monoclinic HfO₂ (space group P2₁/c, No. 14), Ca-H pair (Ca_Hf–Hᵢ), charge 0, spin 1/2, about C1 symmetry, nucleus: Hf with 7 O at 2.05 to 2.28 Å, 2.12 Å from the atom with the most spin; hybrid DFT (HSE06) (remark: this charge is never the stable one); local spin population from Voronoi analysis -0.007 electrons; p-orbital spin population in the atom's PAW sphere -0.001 electrons; d-orbital spin population in the atom's PAW sphere -0.007 electrons
4H-SiC, B-P pair (B_C–P_Si), 4H polytype, charge +1, spin 1/2, on the quasi-cubic site of C and the quasi-cubic site of Si, about C1 symmetry, nucleus: Si with 3 C at 1.87 to 1.90 Å and 1 B at 2.02 Å, 2.02 Å from the atom with the most spin; r²SCAN on HSE06 geometries; local spin population from Voronoi analysis 0.058 electrons